According to r2SCAN meta-GGA, a complex of a N-on-O substitution and a H interstitial in cuprite (Cu2O) (defect charge of 0) (remark: such values missed their lab check, which had only other elements) has a Cu 2p binding energy shift relative to defect-free bulk in the initial-state approximation (single atom 3.6 Å from the defect centre) of -0.05 eV, a Cu 2p binding energy shift relative to defect-free bulk in the initial-state approximation (single atom 3.7 Å from the defect centre) of -0.04 eV and an average change in copper 2p binding energy from its perfect-crystal value for 2 atoms 4.0 Å from the defect center (initial-state approximation) of 0.08 eV.